Calculated properties

| Crystal | Symmetry | System | Method | Remark | Result |
|---|---|---|---|---|---|
| Mo3SSe3Te2 | - | neutral molybdenum vacancy (VMo) (next to 2 S, 2 Se and 2 Te) in a sheet, cell size N_atoms = 27 | revPBE | doubtful: the k-points may have missed a band edge, or a crossing of bands | electron affinity 4.72 eV |
| TiNbO4 | P21/c | - | MACE-MPA-0 (machine-learned potential) | - | lowest optical phonon at the zone centre (negative if imaginary) -63.76 cm⁻¹ |
| PbSiGe2 | P3m1 | neutral lead vacancy (VPb) (next to 3 Ge and 1 Si), cell size N_atoms = 32 | LAK | doubtful | density of states within about 0.4 eV of the Fermi level 0.236 states/eV per atom |
| PdPtTe2 | R3m | (11-20) surface, 6.0 Å film | PW91 | - | work function 4.93 eV |